Task: estimate the transition-state theory on ωB97M-V//PBE0-D3(BJ) result for the gas-phase reaction RhI3 + NH3 → RhI2(NH2) + HI (remark: not checked against measurements; the saddle lies below the separated products; a ground state's spin is unsure; the barrier from the reactants' complex may be much higher).
Answer: log10 of the reaction frequency per molecule (s⁻¹) in 100 Pa of co-reactant at 200 °C -3.6, log10 of the reaction frequency per molecule (s⁻¹) in 100 Pa of co-reactant at 300 °C -2.4 and log10 of the reaction frequency per molecule (s⁻¹) in 100 Pa of co-reactant at 400 °C -1.5

Q: What does ωB97M-V/SMD//B3LYP-D4 with no outer waters give for the water-solvated [AlF3(H2O)3] complex (octahedral coordination, spin singlet)?
A: The IAO charge on Al is 1.55 e, the average net charge per F ligand from IAO population analysis is -0.70 e, the average IAO charge per water ligand is 0.19 e and the IAO partial charge of the most positively charged hydrogen atom is 0.443 e.

Task: estimate the one-shot HSE06 on r2SCAN+rVV10 orbitals and geometries result for a free-standing (001) slab of antipolar orthorhombic (Pbca) ZrO2 with 4 cation layers (Miller indices referred to a 10.1 × 5.3 × 5.1 Å cell, clean surface) (remark: not checked against measurements; it may have no barrier to the lower form; only metastable).
Answer: surface energy per unit area (mean of both faces) 1.65 J/m2 and E_rel (reference: bulk monoclinic P21/c) 736.2 meV per cation

Task: estimate the HSE06 result for Zn migration by the interstitial mechanism in alpha-Al2O3 (R-3c) (path: the lowest for long-range travel, charge +2) (remark: a rival form or path lies close; not checked against measurements).
Answer: minimum eigenvalue of ΔP_ij = P_ij(saddle) − ⟨P_ij(ground state)⟩, averaged over orientations, P being the elastic dipole tensor (positive for expansion) 0.4 eV, middle principal value of the elastic dipole difference between the transition state and the orientational average of the ground state, positive for expansion 9.2 eV and max. principal value of the migration dipole tensor, transition state minus orientational average of the ground state (> 0 for expansion) 33.8 eV